Computed values

Q: What does DD-RSH-CAM give for Sn substituting for Sb in LaSb3Te6 (P21/m, No. 11) (2e Wyckoff site, (x, y, z) = (0.61, 0.25, 0.14))?
A: The (0/1−) level relative to the valence band maximum is 0.00 eV and the (0/1−) level's depth below the conduction band minimum is 0.75 eV.

Task: estimate the r2SCAN result for a Mn5Ta4V(100) slab (P4/mmm, No. 123) (terminated by Ta4V over 5 Mn and, on the other side, terminated by 5 Mn over Ta4V).
Answer: average surface energy of the two slab faces 2.57 J m-2 and average tensile surface stress (τ11 + τ22)/2 2.7 N/m

Q: What does r2SCAN give for a Co3Ga2Mn(001) slab (Cmmm, No. 65) (terminated by a half layer of Co over MnGa2)?
A: The WF is 4.14 eV.

Task: estimate the DD-RSH-CAM result for a S vacancy defect in Ag2Ga2S3Se (C2, No. 5) (on the 4c site with fractional coordinates (0.25, 0.23, 0.29)).
Answer: (2+/0) level relative to the valence band maximum 1.12 eV, (2+/0) level's depth below the conduction band minimum 1.43 eV, (0/1−) level relative to the valence band maximum 2.10 eV, (0/1−) level's depth below the conduction band minimum 0.45 eV, (1−/2−) level relative to the valence band maximum 2.52 eV and (1−/2−) level's depth below the conduction band minimum 0.02 eV

Task: estimate the HSE06 result for a KS2Sb(110) slab (C2/c, No. 15) (terminated by K over S, from the bulk band edges).
Answer: ionization potential (IP) 4.11 eV

Task: estimate the r2SCAN with HSE06 band edges result for Cl substituting for O in Ag2O3 (Fdd2, No. 43) (8a position, fractional coordinates 0, 0, 0.09, equilibrated with the crystal's decomposition phases) (remark: further charges may be stable).
Answer: formation energy (EF = Eg/2) 1.05 eV

Task: estimate the HSE06 result for Co diffusing interstitially in CSi (4H, q=+1, unpaired electrons: 2) (remark: this method missed its lab check).
Answer: Em in the (0 0 1) plane 2.21 eV

Task: estimate the r2SCAN+rVV10 with HSE06 band edges result for H at an interstitial site in sulvanite Cu3NbTe4 (P-43m, No. 215).
Answer: (1+/0) level relative to the valence band maximum 0.59 eV, (1+/0) level's depth below the conduction band minimum 0.93 eV, (0/1−) level relative to the valence band maximum 0.89 eV and (0/1−) level's depth below the conduction band minimum 0.63 eV

Task: estimate the r2SCAN result for a L12-ordered Au3Cu(110) slab (terminated by CuAu over 2 Au and, on the other side, terminated by 2 Au over CuAu).
Answer: average surface energy of the two slab faces 1.19 J m-2 and average tensile surface stress (τ11 + τ22)/2 1.3 N/m

Task: estimate the r2SCAN with HSE06 band edges result for antisite Dy on the Ge sublattice in AgDy3GeS7 (P63, No. 173) (growth conditions giving the lowest defect formation energy) (remark: further charges may be stable).
Answer: formation energy (EF = Eg/2) 2.00 eV

Q: What does r2SCAN with HSE06 band edges give for Al on Ge's site in BaGe2O5 (Cmce) (site 8f at 0 0.17 0.82) (remark: further charges may be stable)?
A: The (0/1−) level relative to the valence band maximum is 1.52 eV and the (0/1−) level's depth below the conduction band minimum is 2.39 eV.

Task: estimate the HSE06 result for N substituting for O in CaOSZn (P63mc, No. 186).
Answer: (1+/0) level relative to the valence band maximum 0.45 eV, (1+/0) level's depth below the conduction band minimum 3.59 eV, (0/1−) level relative to the valence band maximum 1.90 eV and (0/1−) level's depth below the conduction band minimum 2.14 eV

Task: estimate the r2SCAN result for a neutral Mo vacancy in Mo3Pd2N (P4132) (Mo-rich).
Answer: formation enthalpy 2.42 eV

Q: What does r2SCAN with HSE06 band edges give for H at an interstitial site in CuInMg2S4 (I-42m, No. 121)?
A: The (1+/1−) level relative to the valence band maximum is 1.63 eV and the (1+/1−) level's depth below the conduction band minimum is 0.77 eV.

Task: estimate the HSE06 result for a Fe4Ni3O24P6(001) slab (P-1, No. 2) (terminated by a half layer of O over FeO, from the bulk band edges).
Answer: ionization potential (IP) 8.31 eV

Task: estimate the r2SCAN+rVV10 with HSE06 band edges result for In substituting for Sn in BBiS4Sn (P21, No. 4) (growth conditions giving the lowest defect formation energy) (remark: further charges may be stable).
Answer: formation energy (EF = Eg/2) 0.94 eV